Simulation summary

Co_2 adsorbed on O-for-N substituted TiN(111) (the next N layer fully replaced by O), lowest heaped or upright form by r²SCAN+rVV10 (remark: an idealized termination) → minimum Co–Co distance within the cluster 2.14 Å, d_min to surface O 2.06 Å, Σq_Bader over the cluster atoms 0.82 e, Hirshfeld net spin population N↑ − N↓ of the cluster 4.9 μ_B, adhesion energy relative to the free cluster frozen in its supported geometry (positive = bound) 2.63 eV